DFT results

Task: estimate the HSE06 result for IrAg$_{7}$ in Fm$\bar{3}$m (at 6 GPa).
Answer: DOS within ~0.2 eV of E$_{F}$ 0.311 states/eV per atom

Task: estimate the PBEsol+SOC result for TaTiMoPd in P4mm.
Answer: DOS within ~0.2 eV of E$_{F}$ 0.805 states/eV per atom and Fermi-surface average of v$_{F}$ 3.266 10⁵ m/s

Q: What does r2SCAN give for FeTe in Fm-3m (remark: not the ground state)?
A: The DOS within ~0.2 eV of E$_{F}$ is 2.254 states/eV per atom, the Fermi-surface average of v$_{F}$ is 1.827 10⁵ m/s, the electron spin polarization in an energy window around E$_{F}$ is -79.99 % and the maximum spin magnetic moment on a single atom is 3.214 μB.
Experimentally, FeTe (P4/nmm) has an ordered moment of 2 μB (for Fe).

Task: estimate the r2SCAN result for NbNiSi in P4/nmm.
Answer: DOS within ~0.2 eV of E$_{F}$ 0.772 states/eV per atom and structural energy difference relative to the Pnma form 32.41 meV per atom

Task: estimate the LDA result for W$_{3}$NbAl$_{2}$N$_{2}$ in P3m1 (on the lattice of Ti3NbAl2N2).
Answer: DOS within ~0.2 eV of E$_{F}$ 0.809 states/eV per atom

Q: What does r2SCAN give for PtPd$_{2}$Zn$_{6}$ in C2/m (-0.75% biaxial strain in the (001) plane)?
A: The DOS within ~0.2 eV of E$_{F}$ is 0.244 states/eV per atom, the energy relative to the unstrained structure is 0.626 meV per atom and the average in-plane stress (tensile positive) is -0.560 GPa.

Q: What does HSE06 give for Ta$_{4}$IrCu$_{3}$ in Pmmm?
A: The DOS within ~0.2 eV of E$_{F}$ is 0.619 states/eV per atom.

Q: What does HISS give for ScGe$_{2}$ in Cmcm (-2.4% biaxial strain in the (001) plane, other dimensions held)?
A: The DOS within ~0.2 eV of E$_{F}$ is 0.271 states/eV per atom, the energy relative to the unstrained structure is 13.70 meV per atom and the average in-plane stress (tensile positive) is -5.435 GPa.

Task: estimate the rev-vdW-DF2 result for 3R-TaS$_{2}$ (+1% uniaxial strain along [1-100]).
Answer: DOS within ~0.2 eV of E$_{F}$ 0.787 states/eV per atom, Fermi-surface average of v$_{F}$ 2.583 10⁵ m/s, energy relative to the unstrained structure 1.014 meV per atom and uniaxial normal stress (compression negative) 1.726 GPa

Q: What does LDA give for Zn$_{2}$InSb$_{2}$ in P$\bar{3}$m1?
A: The DOS within ~0.2 eV of E$_{F}$ is 0.335 states/eV per atom.

Q: What does r2SCAN+rVV10 give for ReHfSe$_{4}$ in Cmmm?
A: The DOS within ~0.2 eV of E$_{F}$ is 0.499 states/eV per atom, the electron spin polarization in an energy window around E$_{F}$ is -12.32 % and the maximum spin magnetic moment on a single atom is 1.476 μB.

Q: What does SOGGA11 give for GeMoSe$_{3}$Te in Pm (on the lattice of SnMoSe3Te)?
A: The DOS within ~0.2 eV of E$_{F}$ is 0.407 states/eV per atom.

Q: What does r2SCAN give for NaHf$_{2}$Cl$_{6}$ in P$\bar{3}$1m?
A: The DOS within ~0.2 eV of E$_{F}$ is 0.851 states/eV per atom.

Task: estimate the PBEsol result for YAuZn2Ge in I4mm (on the lattice of CaAuZn2Ge).
Answer: DOS within ~0.2 eV of E$_{F}$ 0.369 states/eV per atom

Task: estimate the r2SCAN result for Fe$_{2}$Pt$_{7}$ in P$\bar{3}$1m.
Answer: DOS within ~0.2 eV of E$_{F}$ 0.595 states/eV per atom, electron spin polarization in an energy window around E$_{F}$ -23.12 % and maximum spin magnetic moment on a single atom 3.498 μB

Q: What does AM05 give for Ta$_{5}$WV$_{4}$ in P4/mmm?
A: The DOS within ~0.2 eV of E$_{F}$ is 1.517 states/eV per atom.

Q: What does LAK give for CoPdNi$_{2}$Si$_{4}$ in Pm?
A: The DOS within ~0.2 eV of E$_{F}$ is 0.241 states/eV per atom.

Q: What does LDA give for Cu2PbS2Te in Imm2 (at 1.5 GPa)?
A: The DOS within ~0.2 eV of E$_{F}$ is 0.707 states/eV per atom.

Q: What does LAK give for LuScSi in I4/mmm?
A: The DOS within ~0.2 eV of E$_{F}$ is 0.943 states/eV per atom.

Task: estimate the r2SCAN result for V$_{4}$NbGa$_{3}$ in I4/mmm.
Answer: DOS within ~0.2 eV of E$_{F}$ 1.195 states/eV per atom

Task: estimate the HSE06 result for LaMnPdSb$_{2}$ in P4/nmm.
Answer: DOS within ~0.2 eV of E$_{F}$ 0.230 states/eV per atom, electron spin polarization in an energy window around E$_{F}$ 52.38 % and maximum spin magnetic moment on a single atom 4.064 μB

Q: What does PBEsol give for Hf$_{3}$Ge$_{2}$ in P4/mbm (at 5 GPa)?
A: The DOS within ~0.2 eV of E$_{F}$ is 0.671 states/eV per atom.

Q: What does HSE06 give for Co$_{4}$Al$_{3}$Si in R3 (+1.8% shear strain between [1-100] and [0001])?
A: The DOS within ~0.2 eV of E$_{F}$ is 0.407 states/eV per atom, the energy relative to the unstrained structure is 1.206 meV per atom and the shear stress is 1.977 GPa.

Q: What does optB86b-vdW give for MgZnLa$_{2}$Sn$_{2}$ in Immm?
A: The DOS within ~0.2 eV of E$_{F}$ is 0.506 states/eV per atom.